Simulation summary

Task: estimate the r2SCAN meta-GGA result for orthorhombic Sn2Si (Imma) (+0.5% uniaxial deformation along [010]).
Answer: density of states within about 0.2 eV of the Fermi level 0.057 states/eV per atom, energy relative to the unstrained cell 0.208 meV/atom and uniaxial stress, positive in tension 0.451 GPa

Task: estimate the SevenNet-0 (machine-learned potential) result for hexagonal InCd2YO5 (P63/mmc).
Answer: shear modulus (Hill average) 32.38 GPa, Young's modulus (Hill average) 88.92 GPa, elastic constant C11 170.0 GPa, elastic constant C12 105.1 GPa, elastic constant C13 85.63 GPa and elastic constant C33 160.7 GPa

Task: estimate the DFT (PBE) result for Hf5Al2C3 (R-3m) (+1% biaxial strain in the (0001) plane).
Answer: strain normal to the (0001) plane -0.520 %

Task: estimate the PW91 result for cubic Al3ScN4 (Pm-3m) (at 12 gigapascals).
Answer: lowest optical phonon at the zone centre (negative if imaginary) 261.8 cm⁻¹, mean electronic relative permittivity 6.444, long-wavelength refractive index (mean over directions) 2.538 and birefringence (extraordinary less ordinary index) 0.000